First-principles data

With r2SCAN meta-GGA, we obtain for SrAl₂SiO₃N₂ [P2₁2₁2₁, No. 19] a mass per unit volume of 3.57 g/cm³, an energy above the convex hull of competing phases of 175 meV/atom and an E_coh of 5.91 eV per atom. As measured, it has a density of 3.701 g/cm³ (orthorhombic, calculated from lattice parameters). With r2SCAN meta-GGA, we obtain for AuIr₇N₁₆ [P1, No. 1] a mass per unit volume of 13.07 g/cm³, an energy above the convex hull of competing phases of 453 meV/atom, an E_coh of 4.97 eV per atom and a density of states at the Fermi level of 0.24 per eV per atom. With r2SCAN meta-GGA, we obtain for Ho₃AlN [Pm-3m, No. 221] a mass per unit volume of 8.47 g/cm³, an energy above the convex hull of competing phases of -68 meV/atom and a density of states at the Fermi level of 0.37 per eV per atom. With r2SCAN meta-GGA, we obtain for MnFeAl [P-3m1, No. 164] (without spin polarization) a mass per unit volume of 6.86 g/cm³, an E_coh of 3.65 eV per atom and a density of states at the Fermi level of 0.754 per eV per atom. With DFT (PBEsol), we obtain for C14 SrMg₂ a mass per unit volume of 2.47 g/cm³, an energy above the convex hull of competing phases of -38 meV/atom and a density of states at the Fermi level of 0.72 per eV per atom. Calculations on YAu₃Ga₂ [C2/m, No. 12] with r2SCAN meta-GGA yield a mass per unit volume of 11.99 g/cm³, an energy above the convex hull of competing phases of 7 meV/atom, an E_coh of 3.91 eV per atom and a density of states at the Fermi level of 0.29 per eV per atom. With r2SCAN meta-GGA, we obtain for Cs4SrSn3Se9 [R3] a mass per unit volume of 4.53 g/cm³, an energy above the convex hull of competing phases of -12 meV/atom and an E_coh of 3.33 eV per atom. With r2SCAN meta-GGA, we obtain for BaSi₆N₈ [Imm2, No. 44] a mass per unit volume of 3.86 g/cm³, an energy above the convex hull of competing phases of -12 meV/atom and an E_coh of 5.87 eV per atom. With DFT-LDA, we obtain for Ti₄CN₃ [Pm-3m, No. 221] a mass per unit volume of 5.53 g/cm³, an energy above the convex hull of competing phases of -1 meV/atom and a density of states at the Fermi level of 0.35 per eV per atom. Calculations on PtBi₂ [P31m, No. 157] with r2SCAN meta-GGA yield a mass per unit volume of 12.65 g/cm³, an energy above the convex hull of competing phases of 55 meV/atom, an E_coh of 3.64 eV per atom and a density of states at the Fermi level of 0.31 per eV per atom. As measured, PtBi2 (pyrite, Pa-3) has a density of 13.526 g/cm³ (298 K). With r2SCAN meta-GGA, we obtain for Sr₂PtGa₃ [P-6m2, No. 187] a mass per unit volume of 6.40 g/cm³, an energy above the convex hull of competing phases of 21 meV/atom, an E_coh of 3.70 eV per atom and a density of states at the Fermi level of 0.59 per eV per atom. With r2SCAN meta-GGA, we obtain for KLuZnSe₃ [Cmcm, No. 63] a mass per unit volume of 5.33 g/cm³, an energy above the convex hull of competing phases of 15 meV/atom and an E_coh of 3.96 eV per atom. With r2SCAN meta-GGA, we obtain for Cr₄GaAlC₂ [P-6m2, No. 187] a mass per unit volume of 6.04 g/cm³, an energy above the convex hull of competing phases of 1 meV/atom, an E_coh of 4.56 eV per atom and a density of states at the Fermi level of 0.46 per eV per atom. Calculations on SrPo [P1, No. 1] (without spin polarization) with r2SCAN meta-GGA yield a mass per unit volume of 5.97 g/cm³ and an E_coh of 3.66 eV per atom. Measurements on SrPo (halite type, Fm-3m) find a density of 6.3 g/cm³. With r2SCAN+rVV10, we obtain for Y₂AsS [R-3m, No. 166] a mass per unit volume of 5.21 g/cm³, an energy above the convex hull of competing phases of 2 meV/atom, an E_coh of 5.81 eV per atom and a density of states at the Fermi level of 0.30 per eV per atom. With r2SCAN meta-GGA, we obtain for Ba7CaMn4Fe4O24 [R3m] a mass per unit volume of 6.36 g/cm³, an energy above the convex hull of competing phases of 106 meV/atom, an E_coh of 5.24 eV per atom and a density of states at the Fermi level of 0.09 per eV per atom. Calculations on Ti₅Ir₃ [P4/mmm, No. 123] with r2SCAN meta-GGA yield a mass per unit volume of 11.18 g/cm³, an energy above the convex hull of competing phases of 18 meV/atom, an E_coh of 6.41 eV per atom and a density of states at the Fermi level of 0.56 per eV per atom. Calculations on PtGaSn [P4/nmm, No. 129] with r2SCAN+rVV10 yield a mass per unit volume of 10.74 g/cm³, an energy above the convex hull of competing phases of 21 meV/atom, an E_coh of 4.69 eV per atom and a density of states at the Fermi level of 0.29 per eV per atom. With r2SCAN+U+rVV10, we obtain for CuMg₃Cr₈F₄₈ [P-1, No. 2] a mass per unit volume of 3.47 g/cm³ and an energy above the convex hull of competing phases of 12 meV/atom. With r2SCAN meta-GGA, we obtain for SbB3O6 [C2] a mass per unit volume of 3.76 g/cm³ and an E_coh of 6.10 eV per atom. Calculations on LiNiVO₄ [Imma, No. 74] with r2SCAN+U yield a mass per unit volume of 4.36 g/cm³ and an energy above the convex hull of competing phases of -8 meV/atom. Experiment gives LiNiVO4 (spinel, Fd-3m) a density of 4.328 g/cm³ (X-ray density). With r2SCAN meta-GGA, we obtain for CaAg₅In₇ [Imm2, No. 44] a mass per unit volume of 8.08 g/cm³, an energy above the convex hull of competing phases of 20 meV/atom, an E_coh of 2.73 eV per atom and a density of states at the Fermi level of 0.29 per eV per atom. With r2SCAN meta-GGA, we obtain for Zr₆Ta₆N [Fd-3m, No. 227] (without spin polarization) a mass per unit volume of 10.88 g/cm³, an E_coh of 6.91 eV per atom and a density of states at the Fermi level of 0.981 per eV per atom. With r2SCAN+rVV10, we obtain for Zr₃GeO [Cmcm, No. 63] a mass per unit volume of 7.22 g/cm³, an energy above the convex hull of competing phases of 24 meV/atom, an E_coh of 6.63 eV per atom and a density of states at the Fermi level of 0.35 per eV per atom.